{"compound": "AuPd2Sn", "space_group": "I-4m2, tetragonal", "method": "mBEEF", "remark": "doubtful: it includes the strain energy of another functional's geometry", "E_form [eV atom⁻¹]": -0.39}
{"compound": "NiPSe", "space_group": "P3m1, trigonal", "method": "rVV10", "E_form [eV atom⁻¹]": -0.12}
{"compound": "CdHg2Se3", "space_group": "P3m1, trigonal", "method": "DFT-PBEsol", "E_form [eV atom⁻¹]": -0.33}
{"compound": "TaTiSiC3", "space_group": "P3m1", "method": "DFT-PBEsol", "E_form [eV atom⁻¹]": -0.02}
{"compound": "NaAg3Br3I", "space_group": "Cm, monoclinic", "method": "DFT-PBEsol", "E_form [eV atom⁻¹]": -0.66}
{"compound": "Ga6As5Sb", "space_group": "P3m1, trigonal", "method": "LAK", "remark": "doubtful: it includes the strain energy of another functional's geometry", "E_form [eV atom⁻¹]": -0.40}
{"compound": "MoIrSi", "space_group": "Imma, orthorhombic", "method": "BEEF-vdW", "E_form [eV atom⁻¹]": -0.29}
{"compound": "Sr2PtCuAs2", "space_group": "P-6m2", "method": "PET-MAD-S 1.6 (machine-learned potential)", "E_form [eV atom⁻¹]": -1.05}
{"compound": "Ge3Sc2Se2Te4", "space_group": "R3m", "method": "rVV10", "E_form [eV atom⁻¹]": -0.61}
{"compound": "Mg3Te2S", "space_group": "Cc, monoclinic", "method": "DFT (LDA)", "remark": "doubtful: it includes the strain energy of another functional's geometry", "E_form [eV atom⁻¹]": -1.04}
{"compound": "K4Ba4AsP3", "space_group": "P-43m, cubic", "method": "PBEsol+D3(BJ)", "remark": "doubtful: it includes the strain energy of another functional's geometry", "E_form [eV atom⁻¹]": -0.71}
{"compound": "Ca2HgSi", "space_group": "Fm-3m", "method": "MACE-MPA-0 (machine-learned potential)", "E_form [eV atom⁻¹]": -0.48}